| formula | space group | system | functional | remark | theoretical maximum gap around the Fermi energy [eV] |
|---|---|---|---|---|---|
| monoclinic Ge5Si | P2/m | neutral Ge vacancy (VGe) (site 1 of 5), supercell of 72 atoms | HSE06 | doubtful | 0.254 |